DFT results

AlClF2* → AlF2* + Cl* on D0₂₃-ZrAl3(110), Al-terminated | optB88-vdW//rev-vdW-DF2 (remark: the same calculation in rev-vdW-DF2 missed its lab check) | activation energy from the adsorbed reactant 0.31 eV | transition-state energy relative to the gas-phase reactant -2.03 eV
β-Si3N4(0001) with surface densities of 6.0 NH2/nm² and 6.0 NH/nm², etch step (*N)2SiF2 + HBr(g) → (*N)SiBrF2 + *NH (HBr breaking the Si-N back bond; once the site has reacted with 1 HF; the site also has a dative bond to *NH2), periodic surface cell, 1.50 nm² in area | rev-vdW-DF2//r2SCAN+rVV10 (remark: not checked against measurements; a proton is already shared or passed in the adsorbed state) | binding energy of the reactant on the surface before reaction (negative if bound) -1.23 eV
tungsten on Sc sites in the Al3Sc(111) / N-terminated TiN(111) coincidence interface, 1 solute per 0.87 nm², 1:4 surface unit cell match, twist angle 0°, TiN strain -3.4% and -3.4% | r2SCAN (remark: not checked against measurements; an idealized interface, with no sites tried inside the TiN; the conductor would break within itself first) | ΔEFS of a substitutional solute, bulk Al3Sc site to Al3Sc fracture surface (negative if bound) -1.18 eV
non-crystalline In-Zn oxide of metal composition In:Zn = 1:5, O atom (bonded to 4 Zn; 3.49 Å from the defect) at an O vacancy (charge 0; the missing O was bonded to 1 In and 3 Zn; nearest metals Zn at 1.7 Å, In at 1.8 Å, Zn at 2.1 Å, Zn at 2.2 Å and Zn at 3.2 Å) | r2SCAN (remark: such values missed their lab check; a learned potential made the glass; includes a lasting rearrangement of the glass) | ¹⁷O C_Q 3.06 MHz | ηQ 0.60